Compound & Space group & System & Theory & Remark & Result \\
\hline
β-phase Si₃N₄(0001) covered by 6.0 OH and 6.0 NH per nm² & - & tricarbonyl(trimethylenemethane)ruthenium adsorbed, 1.50 nm² cell, gas at 10 Pa & transition-state theory on r2SCAN+rVV10 & not checked against measurements; the slab has a lower form & log10 of the equilibrium fractional coverage by the intact molecule, ignoring reactions (250 °C) -7.8 \\
InGaZnO₄ in a low-density amorphous state at 5.53 g/cm³ & - & Ga atom (bonded to 4 O; 2.89 Å from the defect) at an O vacancy holding one H (charge +1; as H on metal; the missing O was bonded to 2 In and 1 Ga; nearest metals In at 2.0 Å, In at 2.2 Å, Ga at 2.9 Å, Ga at 3.1 Å and Zn at 3.2 Å) & HSE06 on r2SCAN geometries & such values missed their lab check; a learned potential made the glass & quadrupole coupling C_Q of ⁷¹Ga 15.3 MHz \\
Hf₂Al & I4/mcm & r2SCAN structure & DFT-PBEsol & - & product ρλ of resistivity and mean free path (constant mean free path, along a) 16.9 ×10⁻¹⁶ Ω m²; product ρλ of resistivity and mean free path (constant mean free path, along c) 8.86 ×10⁻¹⁶ Ω m²; product ρλ of resistivity and mean free path (constant mean free path, from the conductivity's mean over directions) 13.0 ×10⁻¹⁶ Ω m² \\
clean TiN(100) slab & - & surface Ti atom (bonded to 5 N, and to O of the adsorbate; 0.1 Å below the adsorbate-free surface's top heavy atom) beside intact adsorbed SiMe3(OMe), coverage 0.86 per nm² & r2SCAN ΔSCF on r2SCAN+rVV10 geometries & its lab check passed, but had no case like this; its calibration, in a metal, may not carry over & core-level Ti 2p3/2 binding energy (from the Fermi level, calibrated to one measured line) 454.91 eV \\
H atom loss from gas-phase CH₂⁻ to give CH⁻ & - & - & ωB97M-V//ωB97X-D3(BJ) & not checked against measurements & dissociation energy at 0 K 3.71 eV \\
the gas-phase dissociative ionization e⁻ + CHI2 → CHI⁺ + I + 2 e⁻ & - & - & CCSD(T)//ωB97X-D3(BJ) & not checked against measurements & thermochemical threshold energy at 0 K 10.94 eV \\
one Rh atom on free-standing graphene bearing a double vacancy with 4 rim substitutions alternating between N and O & - & where it lands, in a periodic sheet of 70 atoms & r2SCAN+rVV10 & - & work function (on the atom's side) 3.79 eV \\
the sublimation 2 InBr3(s) → In2Br6(g) & - & layered structure, space group C2/m, 2 formula units per primitive cell & r2SCAN+rVV10//rev-vdW-DF2 & the same calculation in rev-vdW-DF2 missed its lab check on differences between like compounds; the volume may be wrong, to judge by measurements & static sublimation energy (no vibrations) 188.6 kJ/mol; sublimation enthalpy at 298 K 183.8 kJ/mol \\
AlN(0001) with three F for every four top Al atoms and adsorbed SiCl₄ & - & coverage 1.00 per nm², intact & r2SCAN+rVV10 & the slab has an unscreened polarization field; at best metastable, as a reacted form is lower in r2SCAN+rVV10; a bond of the surface opens & deformation energy of the surface 2.21 eV; deformation energy of the adsorbate 2.86 eV; interaction energy of the deformed adsorbate and surface -6.55 eV; nonlocal dispersion term of the adsorption energy -0.54 eV; zero-point energy change on adsorption 0.04 eV; highest harmonic wavenumber of the adsorbate 732 cm-1 \\
alpha-Al₂O₃ & - & F replacing O paired with a vacant O site (F_O–Vac_O), charge 0, spin 1/2, about C1 symmetry, nucleus: O with 4 Al at 1.85 to 2.02 Å, 3.05 Å from the atom with the most spin & DFT-HSE06 & - & net p spin on the atom (in its PAW sphere) 0.022 electrons \\
a-SiOₓ (x = 1.5, Si₄₄O₆₆ model) & - & reaction Si-Si + H2O → Si-OH + H-Si of one molecule with one Si-Si bond, at one 2.42 Å bond picked for a low transition state and for a low product, with the attacked Si bonded to 2 O and 2 Si, and the leaving Si to 2 O and 2 Si at angles of 102°, 111° and 117° to the bond & r2SCAN+rVV10 & this method missed its lab check on reaction energies; the glass is a bond-switching model & free energy of reaction (each gas at 1 bar, 25 °C) -0.99 eV; free energy of reaction (each gas at 1 bar, 400 °C) -0.35 eV; free energy of reaction (each gas at 1 bar, 900 °C) 0.46 eV \\
ZnO & - & F replacing O paired with N replacing O (F_O–N_O), charge +1, spin 1/2, about Cs symmetry, nucleus: Zn with 1 N at 1.94 Å and 3 O at 1.98 to 1.99 Å, 1.94 Å from the atom with the most spin & DFT-HSE06 & the isotropic part lacks core polarization & principal ⁶⁷Zn hyperfine value (smallest in size) -21.7 MHz; principal ⁶⁷Zn hyperfine value (middle in size) -22.1 MHz; principal ⁶⁷Zn hyperfine value (largest in size) -28.9 MHz \\